DFT results

We ran DFT-r2SCAN on Zn substituting for Si in Mg2SiO4 (space group P-3m1) (1 in 6) and found that its total magnetic moment per cell is 2 μB and its largest on-site spin moment is 0.483 μB.
We ran DFT-r2SCAN on a neutral V_Si center (6-fold site) in Ni2Si3 (space group P63/mmc, hexagonal) (40-atom simulation cell) and found that its electronic density of states near the Fermi level (within about 0.4 eV) is 0.324 states/eV per atom.
We ran HSE12 on TiNbGe (space group P4/nmm, tetragonal) and found that its electronic density of states near the Fermi level (within about 0.4 eV) is 0.454 states/eV per atom.
When a neutral Sc vacancy in YScInAl (space group F-43m) (32-atom cell, from the pure elements) is calculated with DFT-PBEsol, the energy of formation is 1.68 eV.
We ran DFT-r2SCAN on the (11-20) Ta2BP surface (space group P63/mmc, hexagonal) (5.0-Å-thick slab) and found that its nearest-neighbor distance averaged over all atoms is 2.264 Å, its distance between the top and bottom atomic planes of the slab is 3.639 Å and its separation of the closest pair of atoms is 2.147 Å.
When the (101) surface plane of InBi (indium bismuthide) (space group P4/nmm, tetragonal) (6.9-Å-thick slab) is calculated with DFT-r2SCAN (remark: doubtful: it includes the strain energy of another functional's geometry), the γ_surf is 0.27 J/m^2.
When an O_F center in RbScHgF6 (space group P312, trigonal) (2.78% O substitution) is calculated with DFT-HSE06 (remark: doubtful: the result may have an error that comes from the set-up or the analysis), the average nearest-neighbor distance at the doped site is 2.101 Å.
When Ti2V2C3 (space group C2/m, monoclinic) is calculated with DFT-r2SCAN, the electronic density of states near the Fermi level (within about 0.2 eV) is 0.381 states/eV per atom.